We ran r2SCAN on Au substituting for Pd in PdSe2 (space group Pa-3) (1 in 8) and found that its length of lattice vector a is 6.270 Å, its ⟨d⟩ from the doped site to its 6 NNs is 2.730 Å and its change in cell volume per atom is 1.614 %.
When substitutional strontium on the lanthanum site in hexagonal LaCrGe3 (space group P63/mmc) (dopant: Sr, 25%) is calculated with PBEsol, the length of lattice vector a is 6.131 Å, the c-axis lattice parameter is 5.679 Å, the ⟨d⟩ from the doped site to its 12 NNs is 3.151 Å and the change in cell volume per atom is 0.666 %.
We ran PBE on substitutional tellurium on the iodine site in tetragonal AgO4I (space group I-42m) (doped with 25% tellurium, biaxially strained by -1% in the ordered crystal's own (001) plane) and found that its length of lattice vector a is 5.168 Å, its c-axis lattice parameter is 7.843 Å, its ⟨d⟩ from the doped site to its 4 NNs is 1.861 Å and its change in cell volume per atom is 1.999 %.
We ran PBEsol on substitutional cadmium on the aluminum site (next to 4 As) in orthorhombic Al4PAs3 (space group Pmm2) (on 1 of 16 sublattice sites) and found that its length of lattice vector a is 3.990 Å, its b is 7.990 Å, its c-axis lattice parameter is 5.656 Å, its ⟨d⟩ from the doped site to its 4 NNs is 2.578 Å and its change in cell volume per atom is 0.990 %.
When substitutional titanium on the yttrium site in orthorhombic YF3 (space group Pnma) (dopant: Ti, 12.5%) is calculated with PBE, the length of lattice vector a is 6.117 Å, the b is 6.855 Å, the c-axis lattice parameter is 4.807 Å, the ⟨d⟩ from the doped site to its 8 NNs is 2.166 Å and the change in cell volume per atom is -2.445 %.
When substitutional oxygen on the nitrogen site in trigonal Ga3NP2 (space group P3m1) (on 1 of 4 sublattice sites) is calculated with PBEsol, the length of lattice vector a is 3.741 Å, the c-axis lattice parameter is 8.846 Å, the ⟨d⟩ from the doped site to its 4 NNs is 2.321 Å and the change in cell volume per atom is 3.191 %.
We ran r2SCAN on substitutional tin on the aluminum site (next to 2 Co and 6 Ru) in rhombohedral RuCoAl2 (space group R-3m) (dopant: Sn, 6.25%) and found that its length of lattice vector a is 4.140 Å, its c-axis lattice parameter is 20.31 Å, its ⟨d⟩ from the doped site to its 8 NNs is 2.596 Å and its change in cell volume per atom is 1.804 %.
We ran PBE+D3(BJ) on Bi2Sb2S3Te3 (space group Cm) and found that its length of lattice vector a is 19.41 Å, its b is 4.141 Å, its c-axis lattice parameter is 7.169 Å, its ρ is 6.612 g cm⁻³, its average nearest-neighbour interatomic distance is 2.825 Å and its β (conventional cell) is 96.29 °.
We ran PBE+D3(BJ) on substitutional mercury on the gallium site (next to 1 Ga and 3 Se) in trigonal In2Ga2SSe3 (space group P3m1) (on 1 of 8 sublattice sites) and found that its length of lattice vector a is 3.883 Å, its c-axis lattice parameter is 16.12 Å, its ⟨d⟩ from the doped site to its 4 NNs is 2.635 Å and its change in cell volume per atom is 0.209 %.
When substitutional phosphorus on the selenium site in beta-InSe (space group P63/mmc) (on 1 of 16 sublattice sites) is calculated with PBE+D3(BJ), the length of lattice vector a is 4.048 Å, the c-axis lattice parameter is 16.56 Å, the ⟨d⟩ from the doped site to its 3 NNs is 2.518 Å and the change in cell volume per atom is -1.017 %.
We ran PBEsol on monoclinic Ta5Nb (space group P2/m) and found that its length of lattice vector a is 2.842 Å, its b is 4.632 Å, its c-axis lattice parameter is 8.048 Å, its ρ is 15.63 g cm⁻³, its average nearest-neighbour interatomic distance is 2.828 Å and its β (conventional cell) is 90.03 °.
We ran r2SCAN on monoclinic Zn3Al5 (space group P2/m) and found that its length of lattice vector a is 4.770 Å, its b is 2.803 Å and its c-axis lattice parameter is 9.238 Å.